First-principles data

| crystal | space group | system | functional | remark | result |
|---|---|---|---|---|---|
| Heusler AlPd$_2$Zr | Fm$\bar{3}$m | - | PBEsol+DMFT | - | long-time d-shell moment in the paramagnet (maximum over sites) 0.014 Bohr magnetons; largest instantaneous d-shell moment m$_{inst}$ 0.776 Bohr magnetons; quasiparticle mass enhancement 1/Z 1.016 |
| LaNi2Al3 | P6/mmm | - | HSE06 hybrid DFT | - | density of states within about 0.2 eV of the Fermi energy 0.459 states/eV per atom; Voigt–Reuss–Hill shear modulus 62.90 GPa; Hill-averaged Young's modulus 158.2 GPa; C$_{11}$ 184.1 GPa; C$_{12}$ 54.79 GPa; C$_{13}$ 78.13 GPa |
| Pb$_2$GeSSe$_2$ | Imm2 | - | DFT-LDA | doubtful: the gap is so narrow that the bands may be inverted | harmonic mean of the directional hole effective masses 0.130 mₑ |
| SnTiSr$_4$O$_8$ | C2/m | - | r2SCAN+D3(BJ)-ATM | - | calculated band-gap energy 3.7 eV |
| MgZn5Te6 | P3m1 | +1.6% biaxial strain in the (10-10) plane | r2SCAN meta-GGA | without LO-TO splitting | highest optical phonon frequency at Γ 279 cm^-1 |
| Y$_2$TeH$_4$ | R$\bar{3}$m | - | vdW-DF-cx | - | Debye temperature from elastic constants 452.6 K |
| In$_4$PtIrSr$_2$ | Amm2 | at the lattice parameters of Sr$_2$CoIrIn$_4$ | PET-OMat-S (machine-learned potential) | without LO-TO splitting | highest optical phonon frequency at Γ 151 cm^-1 |
| Sn$_6$STe$_5$ | P$\bar{3}$m1 | P = 3 GPa | r2SCAN meta-GGA | - | lattice parameter along the a axis 4.355 Å; c-axis lattice parameter 21.30 Å; density ρ 6.564 g/cm³; mean nearest-neighbor separation 3.062 Å; minimum first-shell coordination distance d$_{min}$ of Te 3.113 Å; longest Te–X distance (X = first-shell neighbor) 3.117 Å |
| V$_2$LuYO$_8$ | I$\bar{4}$ | at the lattice parameters of LuInV$_2$O$_8$ | PET-OMat-S (machine-learned potential) | without LO-TO splitting | highest optical phonon frequency at Γ 820 cm^-1 |
| AlB2-type TiB$_2$ | - | biaxial ε$_∥$ = -1.2%, (10$\bar{1}$0) plane | PET-MAD-S 1.6 (machine-learned potential) | without LO-TO splitting | highest optical phonon frequency at Γ 847 cm^-1 |
| Al6P2As3Sb | Pmm2 | - | PET-OMAD-S+D3(BJ) (machine-learned potential) | without LO-TO splitting | highest optical phonon frequency at Γ 440 cm^-1 |
| CrMo$_2$W | F$\bar{4}$3m | biaxial ε$_∥$ = -0.75%, (001) plane | HSE06 hybrid DFT | - | E$_{strain}$ 2.486 meV/atom; average in-plane stress (σ$_{xx}$ + σ$_{yy}$)/2 (tensile > 0) -4.197 GPa |